Q: What does r2SCAN+SOC give for InGa₂Al (space group Pmmm) (remark: doubtful: it includes the strain energy of another functional's geometry)?
A: The formation energy per atom is 0.08 eV per atom.

Q: What does r2SCAN+SOC give for Zr₄CN (space group I-4m2)?
A: The formation energy per atom is -1.06 eV per atom.